Calculated properties

Within PBEsol + dilute-defect thermodynamics, orthorhombic HfSi₂ (Cmcm, no. 63) (off-stoichiometric, +0.2 at.% Si) (remark: the same calculation in r2SCAN missed its lab check on diffusion in compounds; a lower path may exist) is found to have a Q_eff for Hf vacancy-mediated diffusion, ∥ b, 300 °C (E_f + Em) of 6.49 eV and an effective activation energy for diffusion via Hf interstitials along the b axis at 300 °C (formation + migration) of 11.19 eV.